DFT results

Au2Ag3 (space group R-3m) by EAM (force field) (remark: without LO-TO splitting) → highest phonon wavenumber at q = 0 (without LO–TO splitting) 156 cm⁻¹
TiZn2Ga (space group P4/mmm) by r2SCAN (remark: without LO-TO splitting) → highest phonon wavenumber at q = 0 (without LO–TO splitting) 283 cm⁻¹
Cu2AgAl3 (space group P4/mmm) by EAM (force field) (remark: doubtful: it relaxed to a cell whose proportions differ from the given one's by over 8%; without LO-TO splitting) → highest phonon wavenumber at q = 0 (without LO–TO splitting) 267 cm⁻¹
NbW4Mo (space group C2/m), +1.5% [010] uniaxial strain by PBEsol (remark: without LO-TO splitting) → highest phonon wavenumber at q = 0 (without LO–TO splitting) 270 cm⁻¹
SnSi3 (space group P3m1), on the lattice of GeSi3 by PBEsol (remark: without LO-TO splitting) → highest phonon wavenumber at q = 0 (without LO–TO splitting) 541 cm⁻¹
Pt7Te (space group Fm-3m) by PBEsol (remark: without LO-TO splitting) → highest phonon wavenumber at q = 0 (without LO–TO splitting) 178 cm⁻¹
YbNi4Cd (space group F-43m) by SevenNet-0 (machine-learned potential) (remark: without LO-TO splitting) → highest phonon wavenumber at q = 0 (without LO–TO splitting) 265 cm⁻¹
Au2CdGeTe4 (space group I-42m), constrained to the Au2CdSiTe4 lattice by PET-MAD-S 1.6 (machine-learned potential) (remark: without LO-TO splitting) → highest phonon wavenumber at q = 0 (without LO–TO splitting) 213 cm⁻¹
Sb4AlN5 (space group R3m) by PET-OMAD-S (machine-learned potential) (remark: without LO-TO splitting) → highest phonon wavenumber at q = 0 (without LO–TO splitting) 748 cm⁻¹
In3Al2GaSb6 (space group P31m), +1.5% biaxial strain in the (0001) plane by SevenNet-0 (machine-learned potential) (remark: without LO-TO splitting) → highest phonon wavenumber at q = 0 (without LO–TO splitting) 266 cm⁻¹
La2NiCu (space group Amm2) by MACE-MPA-0 (machine-learned potential) (remark: without LO-TO splitting) → highest phonon wavenumber at q = 0 (without LO–TO splitting) 136 cm⁻¹
GaAlAs2 (space group C2/m) by PBEsol (remark: without LO-TO splitting) → highest phonon wavenumber at q = 0 (without LO–TO splitting) 353 cm⁻¹
Ta5V (space group P4/mmm), +1.5% [110] uniaxial strain by r2SCAN (remark: without LO-TO splitting) → highest phonon wavenumber at q = 0 (without LO–TO splitting) 212 cm⁻¹
CuSnAsTe (space group R3m) by LDA (remark: without LO-TO splitting) → highest phonon wavenumber at q = 0 (without LO–TO splitting) 232 cm⁻¹
Pb5Se4Te (space group R-3m), +2% biaxial strain in the (0001) plane by GFN1-xTB (tight binding) (remark: without LO-TO splitting) → highest phonon wavenumber at q = 0 (without LO–TO splitting) 186 cm⁻¹
W2GaC (space group R3m), -1.2% (0001) biaxial strain by PBEsol (remark: without LO-TO splitting) → highest phonon wavenumber at q = 0 (without LO–TO splitting) 713 cm⁻¹
MgIr3 (space group Imm2), at 12 GPa by r2SCAN (remark: without LO-TO splitting) → highest phonon wavenumber at q = 0 (without LO–TO splitting) 368 cm⁻¹
HgCN2 (space group P21/c), +3% biaxial strain in the (010) plane by r²SCAN+rVV10 (remark: without LO-TO splitting) → highest phonon wavenumber at q = 0 (without LO–TO splitting) 2111 cm⁻¹
TlSnI3 (space group R-3) by r2SCAN (remark: without LO-TO splitting) → highest phonon wavenumber at q = 0 (without LO–TO splitting) 115 cm⁻¹
LaZrB4 (space group P6/mmm) by PET-OMAD-S (machine-learned potential) (remark: without LO-TO splitting) → highest phonon wavenumber at q = 0 (without LO–TO splitting) 786 cm⁻¹
Ag2GaSn (space group P4/mmm) by LDA (remark: without LO-TO splitting) → highest phonon wavenumber at q = 0 (without LO–TO splitting) 146 cm⁻¹
Ta3NbMo2C6 (space group P3m1) by PET-OMAD-S (machine-learned potential) (remark: without LO-TO splitting) → highest phonon wavenumber at q = 0 (without LO–TO splitting) 698 cm⁻¹
PtIr2Cu3 (space group P-6m2), +2.25% biaxial strain in (0001), no Poisson relaxation by r2SCAN (remark: without LO-TO splitting) → highest phonon wavenumber at q = 0 (without LO–TO splitting) 219 cm⁻¹
Ga3AlP2As2 (space group Pmm2), at 1.5 GPa by PBEsol (remark: without LO-TO splitting) → highest phonon wavenumber at q = 0 (without LO–TO splitting) 429 cm⁻¹